A vacancy of C next to a vacancy of Si in 4H-SiC in P63mc (4H polytype, charge -1, spin 1/2, on the quasi-cubic site of C and the quasi-cubic site of Si, about Cs symmetry, nucleus: C with 4 Si at 1.88 to 1.90 Å, 2.93 Å from the atom with the most spin, mean of 2 alike) was studied in PBEsol on HSE06 geometries (remark: a mean over unlike nuclei or directions), where its ¹³C isotropic hyperfine parameter a_iso equals 10.8 MHz, its dipolar part of the ¹³C hyperfine interaction, (A∥ − A_iso)/2 equals 4.21 MHz and its Voronoi atomic spin population ρ equals 0.038 electrons.